Simulation summary

[r²SCAN shifted to the HSE06 gap] MnY2S4 in Cmc21: refractive index n_a at 589 nm = 2.69, refractive index for 589 nm light polarised parallel to the b-axis = 2.66, refractive index n_c at 589 nm = 2.61
[r²SCAN shifted to the HSE06 gap] Cu3ErBa2O6 in P4/mmm: refractive index perpendicular to the c axis at 589 nm = 2.44, refractive index n_c at 589 nm = 2.00
[r²SCAN+rVV10 shifted to the HSE06 gap] Sr2SnO8H8 in P21/c: refractive index n_c at 589 nm = 1.63, refractive index for 589 nm light polarised parallel to the b-axis = 1.66, refractive index at 589 nm normal to the bc plane = 1.66
[r²SCAN+rVV10 shifted to the HSE06 gap] Pb5S2Br6 in C2/m: refractive index (589 nm, 22° from c) = 2.57, index of refraction at 589 nm along a principal axis tilted 12° from a = 2.65, refractive index for 589 nm light polarised parallel to the b-axis = 2.66
[r²SCAN+rVV10 shifted to the HSE06 gap] Hg2RbCs2Br7 in I4/mmm: refractive index perpendicular to the c axis at 589 nm = 2.21, refractive index n_c at 589 nm = 2.32
[r²SCAN+rVV10 shifted to the HSE06 gap] C15H13NO4 in P-1: index of refraction at 589 nm along a principal axis tilted 32° from b = 1.68, refractive index (589 nm, 20° from c) = 2.01, index of refraction at 589 nm along a principal axis tilted 25° from a = 2.19
[r²SCAN shifted to the HSE06 gap] FrSb(PO4)2 in P-3: refractive index perpendicular to the c axis at 589 nm = 1.63, refractive index n_c at 589 nm = 1.68
[r²SCAN+rVV10 shifted to the HSE06 gap] La2SiCl2 in R-3m: refractive index perpendicular to the c axis at 589 nm = 2.06, refractive index n_c at 589 nm = 3.26